Simulation summary

trisilylamine adsorbed on bare Cu(111), coverage 1.14 per nm², intact by r²SCAN+rVV10 => shortest Si(adsorbate)-Cu(surface) bond length 2.36 Å, shortest N(adsorbate)-Cu(surface) bond length 2.34 Å, shortest H(adsorbate)-Cu(surface) bond length 1.62 Å, largest Δr(Si–H) upon adsorption 0.167 Å, largest Δr(Si–N) upon adsorption 0.039 Å